* KCl, (110) film, t ≈ 11 Å, outermost K atoms replaced with Rb: PBE0@PBE E_vac − E_CBM 0.74 eV
* LiOH, V_H (q = 0) in a sheet, 24 atoms/cell: HSE03 (remark: doubtful) ionization potential (IP) 6.52 eV